DFT-r2SCAN predicts that the (110) surface of ZrMoN2 [P4/mmm] has a work function φ of 2.86 eV.